Q: What does CCSD(T)//ωB97X-D3(BJ) give for the gas-phase dissociation SiCpF3 → SiCpF2 + F (remark: not checked against measurements)?
A: The bond dissociation energy D_0 is 7.03 eV.

Task: estimate the HISS result for Ca on Hf's site next to interstitial F in monoclinic HfO2 in P21/c (net spin 1 μB at charge -2 and 0 μB at charge -3, in a metastable form at charge -2) (remark: one charge is never the lowest (negative U); such barriers missed their lab check, and real ones can be far lower).
Answer: classical e⁻ capture barrier (CCD curve crossing, q_initial = -2) 0.76 eV and Eb (Marcus), electron capture, q = -2 0.87 eV